DFT results

When an O atom (bonded to 2 Ga and 1 Zn; to 3 Ga and 1 Zn without the defect; 2.01 Å from the defect) at an O vacancy (charge +2; the missing O was bonded to 1 In, 1 Ga and 2 Zn; nearest metals Ga at 2.2 Å, In at 2.4 Å, Zn at 2.7 Å, Zn at 2.9 Å and Ga at 3.3 Å) in melt-quenched amorphous InGaZnO4 (quench rate 270 K/ps) is calculated with r2SCAN meta-GGA (remark: not checked against measurements; a learned potential made the glass; without the cell's charged background, about 0.2 eV higher per unit of positive charge; with the core hole its sign may differ), the O 1s BE shift (initial state only) vs. mean O BE of the defect-free film is 0.79 eV and the O 1s BE shift (initial state only, same atom, defective minus pristine) is 0.65 eV.